Simulation summary

Calculations on Nb2Se8TaW (Imm2) with vdW-DF-cx yield a formation energy of -0.78 eV atom⁻¹. Calculations on Be3V (P63/mmc) with r2SCAN meta-GGA yield a formation energy of -0.10 eV atom⁻¹. With r2SCAN meta-GGA, we obtain for FeIr2Mg2 (I4/mmm) a crystal density of 10.56 g/cm³, a formation energy ΔE_cp relative to the most competing phases of 42 meV per atom, a cohesive energy per atom of 4.76 eV atom⁻¹ and a N(E_F) of 0.22 per eV per atom. With BEEF-vdW, we obtain for AsPZr (Pnma) (compare: mixture) a BEEF-vdW formation energy of -0.874 eV atom⁻¹, a BEEF-vdW ensemble spread in E_form of 0.154 eV atom⁻¹, an ensemble error estimate for the energy with respect to the mixture of competing phases of 62 meV per atom and an ensemble fraction with E < E(competing-phase mixture) of 20 %.